DFT results

Within harmonic transition-state theory on RPBE//rev-vdW-DF2, SiFI(ads) → SiF(ads) + I(ads) on Si-terminated Mo5Si3(110) is found to have a log10 of the forward rate constant in s⁻¹ (200 °C) of 8.5, a log10 of the forward rate constant in s⁻¹ (300 °C) of 9.1, a log10 of the forward rate constant in s⁻¹ (400 °C) of 9.6 and a log10 of the backward rate constant in s⁻¹ (300 °C, per site at unit coverages) of 5.3.
HCO(ads) → CH(ads) + O(ads) on Al-terminated NiAl(100) was studied in harmonic transition-state theory on RPBE//rev-vdW-DF2, where its log10 of the forward rate constant in s⁻¹ (200 °C) equals 8.9, its log10 of the forward rate constant in s⁻¹ (300 °C) equals 9.7, its log10 of the forward rate constant in s⁻¹ (400 °C) equals 10.2 and its log10 of the backward rate constant in s⁻¹ (300 °C, per site at unit coverages) equals -0.9.
the reaction SiH3N(CH3)2* → SiH2N(CH3)2* + H* on Si-terminated C54-TiSi2(111) precovered with 8.8 CH3 per nm² (1.36 nm² cell) was studied in harmonic transition-state theory on r2SCAN+rVV10//rev-vdW-DF2 (remark: the same calculation in rev-vdW-DF2 missed its lab check on clean surfaces' barriers; the surface itself rearranges; an adsorbed state may be short-lived; it may split as it lands; the barrier may be far too high, as the path may not begin at the reactant's lowest pose; the layer rearranges into a higher form than its reference, and a lower one may exist; may include a further rebuilding of the surface; may be too fast, as any rise to the separated fragments isn't counted), where its log10 of the forward rate constant in s⁻¹ (200 °C) equals 0.9, its log10 of the forward rate constant in s⁻¹ (300 °C) equals 2.6 and its log10 of the forward rate constant in s⁻¹ (400 °C) equals 3.9.
Co(TMEDA)Cl2* + B* → Co(TMEDA)Cl* + BCl* on Co(0001) (tmeda: tetramethylethylenediamine) was studied in harmonic transition-state theory on RPBE//rev-vdW-DF2 (remark: a bond is so stretched that an adsorbate may be little more than its pieces; the path may not begin at the reactant's pose; only an estimate, as no saddle converged; further bonds break past the saddle), where its log10 of the forward rate constant in s⁻¹ (200 °C, per site at unit coverages) equals 3.4, its log10 of the forward rate constant in s⁻¹ (300 °C, per site at unit coverages) equals 5.1 and its log10 of the forward rate constant in s⁻¹ (400 °C, per site at unit coverages) equals 6.3.
the reaction SiH2I2* → SiHI2* + H* on Si-terminated IrSi(011) (axes b < a < c) precovered with 4.4 PF3 per nm² (surface cell area 1.57 nm²) was studied in harmonic transition-state theory on RPBE//rev-vdW-DF2 (remark: the barrier may be too low, as DFT didn't follow the whole path; the reactant is unbound in this method, so this means little), where its log10 of the forward rate constant in s⁻¹ (200 °C) equals -13.3, its log10 of the forward rate constant in s⁻¹ (300 °C) equals -8.9 and its log10 of the forward rate constant in s⁻¹ (400 °C) equals -5.7.
the reaction Rh(C2H4)2(Cp)* + O* → Rh(C2H4)2* + cyclo[CH(O)CHCHCHCH]* on Rh(111) precovered with 10.2 O per nm² (1.57 nm² cell) was studied in harmonic transition-state theory on optB88-vdW//rev-vdW-DF2 (remark: the same calculation in rev-vdW-DF2 missed its lab check on clean surfaces' barriers; includes a transfer of charge that depends on the cell, and is probably overstated; only an estimate, as no saddle converged; may be too fast, as any rise to the separated fragments isn't counted), where its log10 of the forward rate constant in s⁻¹ (200 °C, per site at unit coverages) equals -1.4, its log10 of the forward rate constant in s⁻¹ (300 °C, per site at unit coverages) equals 1.2 and its log10 of the forward rate constant in s⁻¹ (400 °C, per site at unit coverages) equals 3.1.
Within harmonic transition-state theory on RPBE//rev-vdW-DF2, the elementary step SiCl2I2* → SiCl2I* + I* at the Co/Si-terminated (110) surface of CoSi2 is found to have a log10 of the forward rate constant in s⁻¹ (200 °C) of 9.2, a log10 of the forward rate constant in s⁻¹ (300 °C) of 9.9, a log10 of the forward rate constant in s⁻¹ (400 °C) of 10.4, a log10 of the backward rate constant in s⁻¹ (300 °C, per site at unit coverages) of -1.3 and a log10 of the reaction probability per collision from the gas (300 °C) of -8.6.
Within harmonic transition-state theory on optB88-vdW//rev-vdW-DF2, the reaction Ir(EtCp)(chd)* → Ir(cyclo[CH2CHCHCHCHCH])(EtCp)* + H* on Ir(211) precovered with 7.7 NH per nm² (1.82 nm² cell, chd: 1,3-cyclohexadiene) (remark: the same calculation in rev-vdW-DF2 missed its lab check on clean surfaces' barriers; an adsorbate's ring lies on the surface, and has nearly left its metal; may be too fast, as any rise to the separated fragments isn't counted) is found to have a log10 of the forward rate constant in s⁻¹ (200 °C) of 4.9, a log10 of the forward rate constant in s⁻¹ (300 °C) of 6.2 and a log10 of the forward rate constant in s⁻¹ (400 °C) of 7.2.